Computed values

Q: What does r2SCAN with spin–orbit coupling + a Boltzmann size-effect model give for C49 hafnium disilicide in Cmcm (monocrystalline, zero surface specularity, mean over crystallographic orientations) (remark: not checked against measurements; its bulk resistivity comes from a calculation that missed its lab check)?
A: The 295 K resistivity of a square nanowire, 5 nm × 5 nm cross-section is 77.8 μΩ·cm, the 295 K resistivity of a square nanowire, 10 nm × 10 nm cross-section is 50.2 μΩ·cm, the 295 K resistivity of a square nanowire, 20 nm × 20 nm cross-section is 36.0 μΩ·cm and the 295 K resistivity of a square nanowire, 50 nm × 50 nm cross-section is 27.6 μΩ·cm.

Q: What does DFT-PBEsol give for t-HfO2:Mn (P42/nmc) with 9.38% Mn on the cation sublattice and 4.69% charge-compensating V_O on the O sublattice (fully relaxed, single Hf29Mn3O61 SQS) (remark: the same calculation in r2SCAN+rVV10 missed its lab check; the tetragonal cell is distorted, and is tetragonal only on average)?
A: The mean static relative permittivity at constant strain is 26.8, the smallest principal component of the clamped static dielectric tensor is 25.3, the intermediate principal component of the static permittivity tensor (clamped) is 27.3 and the largest principal static relative permittivity ε^S is 27.7.

Q: What does ωB97M-V//ωB97X-D3(BJ) give for the reaction Sn(SiH3)2(g) + e⁻ → Sn(SiH3)⁻(g) + SiH3(g) (remark: not checked against measurements)?
A: The minimum energy thermochemically required for the reaction at 0 K is 0.73 eV.

Task: estimate the r2SCAN+rVV10 on rev-vdW-DF2 geometries result for an ordered monolayer of the thiol C4H10S (R-SH → RS* + ½ H2, R = butyl) on unmodified tungsten (110) (molecules packed at 4.04 per nm², 2 to a cell) (remark: not checked against measurements).
Answer: reaction energy per molecule relative to the uncoated surface and gas-phase molecules (negative = favorable) -2.86 eV and surface work function prior to functionalisation 5.02 eV

Q: What does r2SCAN+rVV10 give for wurtzite-structure Ga0.75Sc0.25N with 4.17% of its cation sites occupied by Y (fully relaxed, single Ga34Sc12Y2N48 SQS)?
A: The mean Z* of Ga normal to the c axis is 2.70 e, the mean transverse (Born) effective charge Z*T of Ga for displacement and polarization along c is 2.78 e, the mean Z* of Sc normal to the c axis is 3.04 e, the mean transverse (Born) effective charge Z*T of Sc for displacement and polarization along c is 3.32 e, the mean Z* of Y normal to the c axis is 3.26 e and the mean transverse (Born) effective charge Z*T of Y for displacement and polarization along c is 3.49 e.

Task: estimate the DFT (LDA) result for an antiparallel bilayer of WS2 sliding from AbA BaB to AbA CbC stacking (site letters run upward through the stack, cations lowercase and anions uppercase) (remark: not checked against measurements; the LDA lacks long-range dispersion).
Answer: areal interlayer binding energy with AbA BaB stacking order 12.75 meV/Å^2

Q: What does r2SCAN on r2SCAN+rVV10 geometries give for an As atom (bonded to 3 Co of the surface) of reacted AsH3 (split into As (on Co) and 3 × H (on Co)) on bare Co(0001) (coverage 1.19 per nm²) (remark: other products may be lower)?
A: The Bader charge on As in the ground state is -0.17 e, the Q_Bader of As (final state, incl. core-hole charge) is -0.48 e and the Bader electrons gained by the adsorbate upon core-hole creation (overestimates the charge transfer) is 1.30.

Q: What does transition-state theory on rev-vdW-DF2//r2SCAN+rVV10 give for the reaction [C2H3O2]* + HfCl4 → Cl* + [C2H3O2]HfCl3* at a full inhibitor layer of acetic acid (bound by AcOH + OH* → C2H3O2* + H2O; 5.4 per nm²) on amorphous Al2O3 with 7.2 OH/nm² (surface cell area 1.11 nm², p = 10 Pa) (remark: not checked against measurements; one patch of a glass that a learned potential made; the product can fall back, so it assumes a further step that takes 1 s; the reference layer relaxed to a lower form; the slab has a lower form; with estimated vibrations)?
A: The log10 of net reaction events per site per second at 150 °C, disregarding competing reactions is -24.4, the log10 of net reaction events per site per second at 250 °C, disregarding competing reactions is -20.8 and the log10 of net reaction events per site per second at 350 °C, disregarding competing reactions is -19.8.